cubic Mg4ZnCd3In4 (P-43m); GGA-PBEsol; volume: 23.7 Å³/atom